Relaxed structures from a DFT study of randomly placed Ni atoms on Al sites in Al (Fm-3m); 12.0 per 100 lattice sites

They can include metastable forms, forms that only their symmetry keeps from distorting, and reference structures, such as a clean host or a free molecule. Many lattices were held, and may come from another functional. Learned potentials proposed many of the starting structures, and made any amorphous part.

A periodic cell (183 Al and 25 Ni atoms), relaxed in PBEsol with the lattice free:
208
Lattice="3.9085 -9.9188 9.8452 3.8731 -7.8832 -11.748 13.6183 5.9338 0.0068" pbc="T T T"
Al 17.419 -1.959 -11.698
Al 11.715 -6.041 -9.885
Al 15.465 -2.094 -9.873
Al 5.856 -7.938 -9.824
Al 10.188 -3.869 -9.808
Al 17.493 -3.916 -9.763
Al 13.222 -3.84 -9.803
Ni 7.817 -6.128 -9.726
Al 5.882 -5.808 -8.066
Al 7.791 -4.014 -8.122
Ni 5.818 -9.818 -8.014
Al 9.709 -5.89 -7.947
Al 13.538 -5.791 -7.853
Al 13.397 -2.018 -7.863
Al 9.644 -9.869 -7.773
Al 7.612 -7.885 -7.803
Al 11.646 -7.93 -7.823
Ni 11.661 -3.994 -7.756
Al 15.59 -3.885 -7.788
Al 4.088 -7.9 -7.745
Al 17.701 -5.828 -7.737
Al 15.582 -0.013 -7.711
Al 9.66 -4.001 -5.954
Al 7.379 -9.846 -5.947
Al 9.617 -7.866 -5.867
Ni 5.865 -7.825 -5.88
Al 11.61 -5.861 -5.887
Al 15.584 -5.838 -5.896
Al 13.511 -3.892 -5.877
Al 17.908 -3.927 -5.896
Al 7.899 -1.935 -5.891
Al 13.616 -0.022 -5.865
Al 9.676 -11.844 -5.817
Al 11.639 -9.883 -5.791
Al 13.611 -7.826 -5.824
Al 17.61 -7.818 -5.796
Al 4.163 -5.907 -5.843
Al 7.585 -5.934 -5.807
Al 5.965 -3.871 -5.84
Al 15.614 -2.003 -5.845
Al 11.49 -1.94 -5.801
Ni 5.832 -11.916 -5.711
Al 4.132 -7.857 -4.014
Al 15.655 0.081 -4.03
Al 13.63 1.931 -3.968
Al 7.727 -11.873 -3.868
Al 9.528 -9.872 -3.894
Al 7.565 -7.867 -3.936
Al 11.641 -7.879 -3.858
Al 9.645 -5.867 -3.874
Al 4.072 -4.022 -3.87
Al 15.64 -3.956 -3.894
Al 13.566 -1.941 -3.851
Al 11.513 -0.03 -3.873
Al 9.706 -13.902 -3.819
Al 11.693 -11.964 -3.776
Al 17.562 -9.959 -3.785
Al 13.663 -9.925 -3.844
Al 19.443 -7.959 -3.802
Al 15.601 -7.811 -3.847
Ni 5.857 -5.933 -3.844
Al 13.64 -5.859 -3.841
Al 17.558 -5.905 -3.848
Al 11.586 -3.886 -3.813
Al 5.909 -1.989 -3.787
Al 7.898 -0.016 -3.818
Al 5.895 -9.962 -3.719
Al 9.574 -2.034 -3.739
Al 7.666 -3.944 -3.646
Ni 15.585 -13.912 -2.114
Ni 9.77 -4.059 -2.059
Ni 7.663 -1.854 -2.098
Al 9.597 -7.967 -1.991
Al 4.08 -5.904 -1.99
Al 7.611 -5.915 -1.975
Al 1.926 -3.981 -1.972
Al 3.883 -2.012 -2.016
Al 15.704 -1.894 -1.973
Al 5.902 0.101 -1.977
Ni 9.798 0.247 -2.037
Al 11.619 2.061 -1.965
Al 13.562 4.031 -1.981
Al 13.812 -12.028 -1.902
Al 17.369 -11.999 -1.877
Al 9.676 -11.895 -1.876
Ni 7.768 -9.901 -1.902
Al 11.684 -9.92 -1.921
Al 15.576 -9.931 -1.892
Ni 19.471 -9.935 -1.891
Al 13.68 -7.856 -1.919
Al 17.497 -7.915 -1.903
Al 11.593 -5.871 -1.938
Ni 15.542 -5.88 -1.872
Ni 5.792 -3.964 -1.87
Al 17.47 -3.963 -1.895
Al 13.681 -3.941 -1.927
Al 13.59 0.021 -1.937
Al 7.784 -13.951 -1.847
Al 5.911 -11.858 -1.838
Al 5.809 -7.972 -1.847
Al 11.33 -1.925 -1.819
Al 9.803 -15.788 -1.703
Al 11.696 -13.97 -1.579
Al 7.961 -3.686 -0.401
Al 8.082 -0.19 -0.289
Al 5.903 -1.997 -0.189
Ni 3.968 -7.882 -0.051
Al 9.642 -5.9 -0.079
Al 3.951 -3.919 -0.06
Al 11.506 -3.894 -0.061
Al 1.965 -1.964 -0.066
Al 11.448 0.011 -0.062
Al 9.688 2.169 -0.095
Ni 11.589 3.985 -0.133
Al 7.669 -15.885 0.048
Al 11.668 -11.845 0.041
Al 17.542 -9.974 0.017
Al 5.86 -9.904 0.016
Al 9.652 -9.887 -0.006
Al 13.667 -9.946 0.008
Al 19.403 -7.993 0.004
Al 7.789 -7.939 -0.006
Al 11.655 -7.901 0.005
Al 17.456 -5.966 0.002
Al 5.865 -5.867 0.032
Al 13.66 -5.893 -0.01
Al 15.61 -3.915 -0.011
Al 13.577 -1.954 -0.046
Al 3.942 0.038 0.001
Al 15.674 -0.029 -0.017
Al 5.923 2.042 0.05
Al 13.509 2.087 -0.014
Ni 9.674 -13.731 0.07
Al 7.809 -11.951 0.068
Ni 15.579 -11.645 0.072
Al 15.558 -7.875 0.05
Ni 9.769 -2.006 0.251
Al 13.757 -11.965 1.939
Al 5.782 -7.926 1.94
Al 17.524 -3.955 1.931
Al 1.933 -3.929 1.928
Al 7.808 -1.99 1.881
Al 15.625 -1.991 1.922
Al 5.815 -0.031 1.922
Al 13.58 0.062 1.915
Al 11.561 2.147 1.875
Al 9.753 -11.928 1.991
Al 11.758 -9.924 2.05
Al 9.775 -7.945 2.028
Al 3.906 -5.947 1.954
Al 7.818 -5.945 1.992
Al 11.645 -5.92 2.007
Al 5.867 -3.915 1.964
Al 9.713 -3.94 1.974
Al 13.594 -3.949 1.964
Al 3.859 -2.026 1.991
Al 11.654 -1.975 1.953
Al 9.729 -0.042 1.962
Al 7.781 -13.912 2.05
Al 5.859 -11.946 2.061
Al 7.788 -9.922 2.087
Al 15.499 -9.889 2.058
Al 17.548 -7.959 2.067
Al 13.592 -7.922 2.081
Al 15.553 -5.952 2.092
Ni 5.833 -13.8 3.935
Ni 13.572 -9.93 3.936
Al 11.715 0.059 3.923
Al 7.784 -11.973 4.038
Al 5.8 -9.895 4.032
Al 3.856 -7.998 4.031
Al 15.478 -7.975 4.036
Al 7.83 -7.938 4.048
Al 17.551 -5.97 4.011
Al 5.8 -5.946 3.973
Al 7.814 -3.993 3.958
Al 15.567 -3.996 4.013
Al 3.691 -3.913 4.02
Al 9.781 -2.004 4.026
Al 13.644 -2.039 3.992
Al 15.558 -0.073 3.958
Al 9.779 -9.902 4.09
Al 11.711 -7.976 4.145
Al 11.72 -4.013 4.131
Al 9.851 -6.066 4.185
Al 13.564 -5.874 4.157
Al 5.826 -11.933 5.9
Ni 9.802 -8.053 5.938
Ni 11.735 -5.992 5.929
Al 3.794 -5.916 5.94
Al 15.624 -5.86 5.91
Ni 17.504 -4.025 5.922
Al 7.856 -9.89 5.969
Al 5.75 -7.992 5.956
Al 13.637 -7.939 5.958
Al 7.774 -6.004 5.951
Al 9.736 -4.006 5.95
Ni 13.661 -3.919 5.983
Al 15.548 -2.176 5.961
Al 11.795 -1.967 5.956
Al 11.752 -4.062 7.729
Al 11.714 -7.86 7.784
Al 9.848 -6.038 7.767
Al 13.609 -5.86 7.755
Al 5.789 -9.894 7.864
Al 3.82 -8.009 7.929
Al 7.861 -7.903 7.894
Al 15.542 -4.012 7.973

A periodic cell (183 Al and 25 Ni atoms), relaxed in PBEsol with the lattice free:
208
Lattice="3.8899 -7.8473 -11.7806 -11.7221 3.9233 -7.8711 7.8205 11.797 -3.9306" pbc="T T T"
Al -0.094 6.139 -21.677
Al -1.94 3.96 -21.583
Al -3.936 0.003 -19.658
Al -1.948 5.943 -19.661
Al -5.904 -2.118 -19.643
Al -1.921 1.96 -19.609
Al -3.932 3.929 -19.647
Al 0.031 3.935 -19.618
Al 5.849 5.905 -19.614
Al -0.026 7.874 -19.609
Al 1.98 5.878 -19.543
Al -7.885 -2.17 -17.755
Ni -0.13 1.981 -17.838
Al -5.802 -3.963 -17.72
Al -3.876 -2.053 -17.732
Al -5.909 -0.037 -17.732
Al -1.898 0.033 -17.668
Al -3.962 1.968 -17.691
Al 5.809 3.935 -17.678
Al -3.936 5.9 -17.683
Al 2.028 7.827 -17.663
Al -0.006 9.862 -17.656
Al 3.759 1.841 -17.609
Al -1.816 3.905 -17.622
Ni 3.783 5.811 -17.565
Al -0.002 5.905 -17.606
Al -2.006 7.903 -17.636
Al 1.71 3.723 -17.418
Al 0.336 0.23 -16.048
Al -7.814 -0.056 -15.768
Al -1.755 2.03 -15.795
Al 3.867 3.933 -15.764
Al 0.002 -3.933 -15.728
Al -5.838 -2.006 -15.747
Al 1.907 -1.98 -15.689
Al -1.762 -1.89 -15.705
Al -3.839 0.013 -15.736
Al 3.715 0.002 -15.728
Al -5.94 2.015 -15.743
Al 5.871 1.972 -15.727
Al -3.907 3.916 -15.75
Al -1.887 5.865 -15.682
Al 1.976 5.914 -15.722
Al 5.767 5.913 -15.734
Al 3.919 7.826 -15.678
Al -3.978 7.883 -15.728
Al 0.071 7.907 -15.671
Al 2.025 9.801 -15.652
Al -2.031 9.912 -15.741
Al -3.848 -3.974 -15.637
Ni 2.107 1.987 -15.604
Al 7.77 3.965 -15.648
Ni -0.021 4.093 -15.619
Al 0.168 2.025 -13.929
Al 1.92 3.913 -13.868
Al -1.913 -3.906 -13.752
Al 1.919 -3.864 -13.756
Ni 0.009 -1.878 -13.79
Ni 3.829 -1.847 -13.798
Al -5.84 0.034 -13.751
Al -1.733 0.049 -13.803
Al 1.875 -0.026 -13.782
Al 5.739 0.008 -13.775
Al -7.874 2.005 -13.815
Al -3.831 2.001 -13.789
Al 7.845 2.046 -13.765
Al -5.932 3.929 -13.784
Al -1.819 3.915 -13.755
Al -5.925 7.835 -13.785
Ni 1.947 7.843 -13.751
Al -1.956 7.874 -13.753
Al -3.972 10 -13.83
Al -1.979 11.834 -13.765
Al 0.015 -5.947 -13.712
Al -3.859 -1.918 -13.732
Al 3.784 2.01 -13.739
Al 5.72 4.034 -13.664
Ni 9.625 4.019 -13.658
Al -3.891 5.838 -13.745
Al 0.125 5.938 -13.738
Al 3.896 9.719 -13.706
Al 0.087 9.782 -13.724
Al 7.765 5.918 -13.631
Al 3.773 5.953 -13.626
Al 5.91 7.768 -13.572
Al 1.871 -1.955 -11.87
Al 5.726 -1.942 -11.856
Al 3.759 0.026 -11.862
Ni 1.992 1.924 -11.868
Al -5.873 9.848 -11.876
Al -2.09 13.867 -11.859
Al -0.009 -3.93 -11.821
Al 3.848 -3.882 -11.84
Al -1.842 -1.921 -11.824
Al 0.086 0.189 -11.782
Al -9.833 1.873 -11.813
Al 5.817 1.964 -11.809
Al 0.144 3.725 -11.815
Al 7.773 3.948 -11.826
Al -7.932 3.969 -11.804
Al -5.878 5.832 -11.769
Ni 5.756 5.887 -11.771
Al 9.742 5.911 -11.833
Al -3.91 7.843 -11.832
Ni 7.906 7.883 -11.835
Al -1.945 9.831 -11.818
Al 0.044 11.795 -11.796
Al -4.01 11.856 -11.844
Al 1.955 -6.031 -11.717
Al -7.762 0.029 -11.744
Al -3.844 0.054 -11.736
Al -5.822 2.009 -11.741
Al -1.932 1.997 -11.681
Al 3.698 3.953 -11.718
Al -1.781 5.825 -11.716
Al 3.82 7.816 -11.737
Al 0.113 7.86 -11.666
Al 1.991 9.791 -11.743
Al -3.823 3.898 -11.624
Al 1.831 5.932 -11.55
Al 7.728 5.983 -10.002
Al -9.935 3.879 -9.878
Al 5.806 4.017 -9.906
Al 5.95 7.869 -9.92
Al 9.666 7.879 -9.882
Al -3.888 9.836 -9.856
Al 0 13.816 -9.914
Al 1.906 -3.919 -9.813
Al -0.022 -2.006 -9.777
Al 3.804 -1.876 -9.757
Al 5.724 0.02 -9.813
Al -5.789 0.096 -9.788
Al -1.947 0.07 -9.819
Al 1.883 0.104 -9.835
Ni -3.962 1.942 -9.824
Ni -0.024 1.874 -9.831
Al 3.795 1.975 -9.846
Al -5.845 3.888 -9.755
Al -7.894 5.764 -9.769
Al -3.871 5.909 -9.768
Ni -0.044 5.966 -9.817
Al 3.938 5.995 -9.814
Al -5.868 7.828 -9.822
Al -1.92 7.841 -9.843
Ni 2.079 7.875 -9.78
Al 3.932 9.761 -9.818
Al 0.051 9.853 -9.793
Al -1.968 11.849 -9.823
Al 2.018 11.89 -9.797
Al -7.883 2.084 -9.74
Al 1.637 3.838 -9.722
Al -1.567 3.909 -9.741
Ni 7.888 7.79 -8.053
Al 1.803 5.922 -8.037
Al 0.014 7.855 -7.954
Ni 5.759 9.939 -8.01
Al -1.931 -1.971 -7.869
Al -0.052 0.041 -7.879
Ni 3.781 0.056 -7.856
Al 5.747 1.925 -7.866
Al -1.831 2.008 -7.927
Al 1.833 1.985 -7.892
Al -3.79 3.803 -7.932
Al 3.863 4.007 -7.938
Al -1.79 5.832 -7.919
Al 4.005 7.93 -7.87
Al 1.949 9.781 -7.869
Al 3.94 11.778 -7.91
Al 1.862 -1.947 -7.845
Al -3.87 0.108 -7.847
Al -5.798 2.004 -7.85
Ni -7.62 3.915 -7.82
Al -5.828 5.834 -7.843
Al 5.926 6.084 -7.832
Ni 0.009 3.895 -7.682
Al -3.8 7.889 -7.748
Al -1.982 9.765 -7.734
Al -0.065 11.795 -7.704
Al 7.503 9.543 -6.243
Ni -1.839 7.657 -6.051
Al -3.769 5.878 -5.983
Al 4.116 9.775 -5.97
Al 5.936 11.775 -5.965
Al -1.995 0.045 -5.911
Al 1.912 0.014 -5.929
Al 3.784 1.945 -5.938
Ni -3.853 1.992 -5.888
Al -1.918 3.847 -5.941
Al -5.759 3.866 -5.921
Al 1.9 3.937 -5.926
Al -0.03 5.875 -5.929
Al 3.889 5.941 -5.949
Al 1.933 7.851 -5.902
Al -0.098 -2.019 -5.811
Al 0.068 1.992 -5.826
Ni 5.78 7.782 -5.827
Al -0.035 0.007 -3.989
Al -2.009 2 -3.968
Al 3.994 7.915 -3.983
Ni 1.922 1.976 -3.901
Al 3.803 3.844 -3.93
Al 0.009 3.94 -3.852
Al 1.865 5.942 -3.9
Al 5.944 10.029 -3.922
Al -0.004 1.917 -1.967
Al 1.909 3.867 -1.975
Al 3.908 5.886 -2.011
Ni 0.016 0.035 -0.075

A periodic cell (183 Al and 25 Ni atoms), relaxed in PBEsol with the lattice free:
208
Lattice="-0.0097 7.8429 11.7781 -0.0106 -11.789 7.8685 15.6021 0.004 -0.0155" pbc="T T T"
Al 7.819 -0.078 0.06
Al 11.696 -0.089 0.099
Al 0.042 -2.016 1.949
Al 3.808 -1.983 1.991
Ni 11.898 -2.009 1.974
Ni 7.753 -1.916 1.974
Al 5.864 -0.075 1.972
Al 1.905 -0.009 2.002
Al 9.74 0.038 1.976
Al 13.692 -0.037 1.951
Al 9.784 -2.076 3.58
Al 7.86 -3.875 3.744
Ni 0.062 -3.889 3.769
Al 11.723 -3.884 3.784
Al 11.736 -0.142 3.84
Al 5.897 -2.013 3.907
Al 7.809 -0.091 3.887
Al 1.963 1.987 3.915
Al 9.764 1.981 3.892
Al 13.691 2.006 3.894
Al 5.773 2.071 3.894
Al 3.856 -3.962 3.955
Al 1.778 -2.028 4.027
Al 13.8 -2.008 3.976
Al 0 0.025 3.984
Al 3.877 0.008 3.953
Al 14.016 -4.118 5.622
Al 11.81 -5.813 5.755
Al 1.65 -3.992 5.809
Al 7.784 1.99 5.826
Al 1.798 -7.791 5.896
Al 5.793 -7.817 5.898
Al 9.754 -7.773 5.942
Al 13.79 -7.709 5.893
Ni 0.081 -5.968 5.869
Al 3.843 -5.933 5.904
Al 7.756 -5.836 5.941
Al 9.746 -3.953 5.899
Al 7.833 -2.066 5.935
Al 11.729 -2.055 5.888
Al 3.873 -2.027 5.895
Ni 15.582 -1.868 5.94
Al 9.811 -0.098 5.858
Al 13.65 -0.055 5.928
Al 5.822 -0.02 5.899
Al 11.719 1.874 5.886
Al 0.048 1.991 5.932
Al 5.864 -3.975 5.976
Al 1.905 -0.022 5.96
Al 3.823 2.002 6.065
Al 2 3.865 6.158
Al 3.786 -11.744 7.836
Al 13.703 -9.747 7.845
Ni 15.532 -7.929 7.837
Al 1.769 -6.037 7.81
Al 13.889 -5.93 7.825
Al 1.875 -2.018 7.847
Al 9.819 -2.017 7.82
Al 13.686 -2.005 7.757
Al 7.791 -0.002 7.845
Ni 1.921 1.825 7.816
Al 9.812 1.87 7.826
Al 5.849 2.008 7.84
Al 7.84 3.942 7.838
Al 11.702 3.909 7.834
Al 5.797 -9.778 7.923
Al 9.734 -9.776 7.888
Al 1.885 -9.631 7.908
Al 11.717 -7.644 7.877
Al 9.6 -5.8 7.95
Al 11.797 -4.093 7.869
Al 3.815 -3.981 7.919
Al -0.002 -3.929 7.885
Ni 7.796 -3.861 7.851
Al 5.839 -2.029 7.897
Al 3.822 -0.113 7.901
Ni 11.765 -0.095 7.921
Al 0.02 0.052 7.887
Al 13.598 1.86 7.889
Al 15.573 3.752 7.947
Ni 3.912 4.016 7.915
Al 3.897 -7.81 7.969
Al 7.706 -7.785 8.069
Al 5.921 -5.898 8.094
Al 3.861 1.997 9.615
Al 1.859 0.094 9.738
Al 1.924 3.702 9.66
Al 11.743 -9.781 9.799
Al 3.849 -9.73 9.833
Al 0.05 -9.637 9.796
Ni 5.762 -7.934 9.848
Al 13.679 -7.762 9.779
Al 9.789 -7.744 9.802
Ni 11.727 -5.829 9.824
Al 13.661 -3.978 9.821
Al 5.936 -3.893 9.773
Al 9.734 -3.933 9.776
Ni 3.884 -2.016 9.795
Al 7.879 -1.998 9.775
Al 11.739 -1.962 9.777
Al 9.799 -0.099 9.8
Al 5.819 -0.04 9.774
Al 13.624 -0.038 9.793
Al 11.651 1.87 9.809
Al 7.827 1.977 9.848
Al 5.806 3.921 9.793
Al 13.619 3.876 9.804
Al 9.776 3.962 9.848
Al 0.019 5.913 9.776
Al 3.85 5.865 9.802
Al 7.817 5.872 9.836
Al 11.687 5.927 9.783
Al 7.714 -9.807 9.852
Ni 1.977 -7.93 9.87
Al 0.218 -6.054 9.896
Al 3.672 -5.981 9.855
Ni 7.863 -5.812 9.86
Al 1.92 -3.887 9.858
Al 15.507 -1.964 9.902
Ni 15.505 1.886 9.868
Al 5.845 -5.961 11.543
Al 7.745 -7.755 11.593
Al 3.85 0.011 11.623
Al 11.708 -7.78 11.72
Al 9.763 -5.871 11.672
Al 13.632 -5.903 11.723
Al 3.877 -3.925 11.666
Al 7.819 -3.932 11.721
Al 11.699 -3.868 11.664
Ni 9.74 -2.057 11.704
Al 5.746 -1.959 11.698
Al 1.98 -1.846 11.735
Al 13.647 1.968 11.731
Al 0.014 3.838 11.679
Al 1.924 5.848 11.698
Al 0.222 -7.775 11.85
Al 3.718 -7.782 11.753
Ni 1.991 -5.759 11.797
Al 0.007 -3.944 11.773
Ni 13.617 -1.893 11.779
Al 7.855 -0.098 11.753
Al 11.686 -0.126 11.779
Al 15.542 0.016 11.77
Al 1.869 1.877 11.811
Al 5.817 1.951 11.773
Al 9.761 1.987 11.834
Al 3.825 3.85 11.789
Al 13.651 5.843 11.808
Al 5.837 5.86 11.82
Al 7.848 3.99 11.977
Al 11.687 3.96 11.974
Al 9.781 5.786 12.157
Al 1.99 -3.903 13.633
Al 9.747 -7.826 13.699
Al 3.799 -5.914 13.729
Al 7.744 -5.871 13.717
Al 5.745 -3.907 13.701
Al 9.781 -3.887 13.661
Al 13.645 -3.893 13.669
Al 7.811 -2.007 13.697
Al 11.729 -2.038 13.703
Al 15.587 -1.92 13.674
Al 9.788 -0.145 13.713
Al 5.837 -0.033 13.744
Al 13.599 -0.04 13.705
Ni 1.731 0.053 13.711
Al 7.815 1.901 13.733
Ni 9.766 3.727 13.748
Al 5.731 -7.819 13.781
Al 13.686 -7.835 13.761
Al 0.111 -5.885 13.766
Al 11.707 -5.797 13.776
Al 3.75 -1.7 13.797
Al 3.747 1.709 13.848
Al 11.714 1.931 13.774
Al 15.528 1.954 13.82
Al 1.884 3.859 13.805
Al 5.787 3.906 13.752
Al 13.738 3.892 13.849
Ni 11.742 -3.881 15.585
Ni 13.553 1.917 15.591
Al 5.745 -5.907 15.718
Al 9.795 -5.783 15.698
Al 13.632 -5.814 15.699
Al 0.157 -3.891 15.73
Al 7.741 -3.91 15.715
Al 9.832 -2.06 15.737
Al 13.641 -2.044 15.725
Al 5.696 -1.905 15.715
Al 1.918 -1.717 15.665
Al 7.828 -0.037 15.71
Al 11.758 0.033 15.714
Al 15.465 0.087 15.67
Al 1.849 1.874 15.728
Al 5.8 1.915 15.7
Al 9.724 1.993 15.653
Al 1.973 -5.921 15.811
Al 3.723 -3.853 15.765
Ni 3.846 0.035 15.831
Ni 1.962 -4.021 17.701
Al 9.779 -3.954 17.731
Al 5.802 -3.92 17.694
Al 13.583 -3.931 17.664
Al 0.05 -2 17.683
Al 3.75 -1.89 17.682
Al 7.767 -1.947 17.721
Al 11.719 -1.947 17.689
Al 0.064 -3.933 19.593
